Calculated properties

[r²SCAN] HfIr₂Zn (P4/mmm, no. 123): nearest neighbours (Ir–Zn) = 2.68 Å, nearest neighbours (Hf–Ir) = 2.76 Å
[r2SCAN+rVV10] C6H14N8O2 (C2/c): nearest neighbours (H–O) = 0.98 Å, nearest neighbours (H–N) = 1.06 Å, nearest neighbours (C–H) = 1.09 Å, nearest neighbours (N–N) = 1.29 Å, nearest neighbours (C–N) = 1.32 Å
[r²SCAN] SrRh₆SiP₃ (P6̄m2, no. 187): nearest neighbours (Rh–P) = 2.39 Å, nearest neighbours (Rh–Si) = 2.46 Å, nearest neighbours (Sr–P) = 2.99 Å
[r2SCAN+rVV10] Ba5AuP (P21/m): nearest neighbours (Ba–P) = 3.12 Å, nearest neighbours (Ba–Au) = 3.28 Å